DFT results

According to BEEF-vdW, Mg3PCl3 (Pm-3m) has a ΔHf of -1.48 eV atom⁻¹.
According to HISS, ordered ZnSi0.5Ge0.5Sb2 (I-4) has a hole effective mass mh* harmonically averaged over directions of 0.152 mₑ and a ZnGeSb2–ZnSiSb2 mixing energy (I-42d endmembers as reference) of 0.211 meV/atom.
According to PBEsol+SOC, MnCr2Se4 (P-1) has a magnetic moment per atom of 0.00 μ_B/atom.
At the DFT-PBEsol level, ordered InP0.25As0.25Sb0.5 (Pmm2) (+1% (001) biaxial strain) (remark: without LO-TO splitting) shows a top zone-centre optical mode of 275 cm⁻¹.
At the DFT-HSE06 level, Fe2Rh6Al3Ga (I4mm) shows a calculated band gap Eg of 0.00 eV.
At the PBE0 level, LiNbO3-type ZnGeO3 (R3c) shows an atomic volume of 9.5 A^3/atom.
At the DFT-PBEsol level, ordered ZrSi0.5Ge0.5O4 (I-4m2) shows a B0 of 212 GPa.
At the LDA+SOC level, SbSAt (P2_1/m) (remark: doubtful) shows a me* of 0.12 mₑ.
According to DFT-HSE06, Mg3BN3 (P4/mmm) (P = 16 GPa) has a calculated band gap Eg of 1.28 eV.
At the r2SCAN+rVV10 level, Ni5GeSn (P4/mmm) shows a density of states N(E) averaged over approximately EF ± 0.2 eV of 0.505 states/eV per atom.
At the MACE-MPA-0 (machine-learned potential) level, Zr2ZnAl (P4/mmm) shows an atomic volume of 19.0 A^3/atom.
According to DFT-HSE06, LaPtAs (I4_1md) (+3% (110) biaxial strain) (remark: without LO-TO splitting) has a top zone-centre optical mode of 215 cm⁻¹.